Calculated properties

| Formula | Symmetry | Case | Theory | Remark | Surface formation energy [J/m2] | expt. |
|---|---|---|---|---|---|---|
| titanium tin oxide TiSnO4 | No. 65 | (010) facet, 6.7 Å thin film | MACE-MPA-0 (machine-learned potential) | - | 0.6 | - |
| GeSiO4(100) surface | No. 31 | 5.6 Å thin film | PBE+D3(BJ) | doubtful: it includes the strain energy of another functional's geometry | 1.2 | - |
| GeSiN2O(100) surface | No. 4 | 4.8 Å thin film | MACE-MPA-0 (machine-learned potential) | - | 1.5 | - |
| InN | F-43m | (110) surface, 7.1 Å film | PET-OMat-S (machine-learned potential) | - | 1.3 | - |
| CuAu-type NiPt(110) surface | - | 5.8 Å thin film | DFT-PBE | - | 2.1 | - |
| copper hafnium phosphide Cu2HfP2 | No. 164 | (0001) facet, 12.1 Å thin film | DFT-PBEsol | - | 0.8 | - |
| B1 zirconium(III) nitride(001) surface | - | 9.1 Å thin film | revPBE | doubtful: it includes the strain energy of another functional's geometry | 1.2 | - |
| wurtzite AlAs | P63mc | (10-10) surface, 3.5 Å film | PBE+D3(BJ) | doubtful: it includes the strain energy of another functional's geometry | 0.7 | - |
| cobalt nickel silicide Co2NiSi6 | No. 139 | (100) facet, 7.6 Å thin film | DFT-PBE | doubtful: the cells may differ in a second way, such as a distortion that only some of them made, so their differences needn't come from the stated change | 1.6 | - |
| In2SbAs(100) surface | No. 115 | 20.4 Å thin film | optB88-vdW | doubtful: it includes the strain energy of another functional's geometry | 0.5 | - |
| hafnon (hafnium(IV) silicate) | - | (110) facet, 4.6 Å thin film | DFT (LDA) | - | 1.6 | - |
| anatase-type ZrO2 | I41/amd | (001) surface, 5.3 Å film | PET-OMAD-S (machine-learned potential) | - | 1.2 | ZrO2 (monoclinic, P21/c): mean surface energy 1.9 J/m² (surface enthalpy, derived from calorimetric data) |
| Na3Cl2Br | I4/mmm | (110) surface, 11.4 Å film | DFT (LDA) | doubtful: it includes the strain energy of another functional's geometry | 0.3 | - |
| Os (osmium) | No. 194 | (10-10) facet, 9.4 Å thin film | PET-OMat-S (machine-learned potential) | - | 3.3 | - |
| face-centered cubic gold(111) surface | - | 7.1 Å thin film | revPBE+D3(BJ) | doubtful: it includes the strain energy of another functional's geometry | 1.8 | Au (fcc, Fm-3m): mean surface energy 1.4 J/m² |
| Sc4CdPb intermetallic | No. 187 | (11-20) facet, 7.5 Å thin film | DFT-PBEsol | - | 1.2 | - |
| Ca2NCl (calcium nitride chloride) | No. 166 | (11-20) facet, 5.4 Å thin film | r²SCAN+D3(BJ)-ATM | - | 1.3 | - |
| CuAl2-type Zr2Rh(101) surface | - | 4.2 Å thin film | DFT-PBEsol | - | 1.9 | - |
| indium gallium antimonide InGa2Sb3 | No. 119 | (100) facet, 8.8 Å thin film | DFT (r2SCAN) | - | 0.5 | - |
| cadmium mercury selenide CdHgSe2 | No. 156 | (11-20) facet, 4.3 Å thin film | PW91 | doubtful: it includes the strain energy of another functional's geometry | 0.2 | - |
| CsCrS2 | R-3m | (11-20) surface, 3.7 Å film | PET-OMat-S (machine-learned potential) | - | 0.1 | - |
| tetragonal zirconium trialuminide(100) surface | - | 10.0 Å thin film | DFT (r2SCAN) | doubtful: it includes the strain energy of another functional's geometry | 1.8 | - |
| tungsten aluminum nitride WAlN2 | No. 156 | (11-20) facet, 7.4 Å thin film | PET-OMat-S (machine-learned potential) | - | 1.5 | - |
| platinum telluride PtTe | No. 166 | (11-20) facet, 5.9 Å thin film | DFT-PBE | - | 0.9 | - |